Simulation summary

formula	space group	system	method	remark	result
tetragonal copper zinc gallium sulfide (CuZn$_2$GaS$_4$)	#121	point defect $\mathrm{H_{i}}$	HSE06	-	transition level above valence band (+1/-1) 1.69 eV; transition level below conduction band (+1/-1) 0.94 eV
cubic ordered CdTe$_{0.875}$Se$_{0.125}$	#216	point defect $\mathrm{Li_{Cd}}$, site multiplicity 16, Wyckoff letter e, coordinates 0.62 0.62 0.62	DD-RSH-CAM	further charges may be stable	transition level above valence band (+1/-1) 0.12 eV; transition level below conduction band (+1/-1) 1.66 eV
Mg4TiN4	P-1	Al on Ti's site, in the growth that favours it most	r2SCAN with HSE06 band edges	further charges may be stable	formation energy with Fermi level at valence band top (charge 0) 1.38 eV; formation energy with Fermi level at valence band top (charge -1) 2.31 eV
orthorhombic magnesium thioaluminate	#62	point defect $\mathrm{V_{Mg}}$, at the allowed chemical potentials that minimize its formation energy	r2SCAN with HSE06 band edges	further charges may be stable	formation energy with Fermi level in mid gap 0.91 eV
rhombohedral IGZO	#160	point defect $\mathrm{Li_{In}}$	HSE06	-	transition level above valence band (+2/+1) 0.61 eV; transition level below conduction band (+2/+1) 2.43 eV; transition level above valence band (-1/-2) 1.15 eV; transition level below conduction band (-1/-2) 1.89 eV
zircon (ZrSiO$_4$)	-	$\mathrm{P_{Si}}$–$\mathrm{F_{O}}$	HSE06	some electrons of F_O–P_Si(-4) may be the host's own; the host may rearrange around F_O(-1); some electrons of P_Si(-3) may be the host's own	binding energy (positive if they attract) (Fermi level at the host's own trapped electron's level) 1.66 eV
FePdTeO6	P42nm	(101) surface, ending in O over FeO, from the bulk band edges	HSE06	-	ionization potential 7.72 eV
HfMo2O8	P-31c	Nb on Hf's site, site 4f at 1/3 2/3 0.03	r2SCAN+rVV10 with HSE06 band edges	-	emission width at 300 K (hole capture at charge 0) 0.50 eV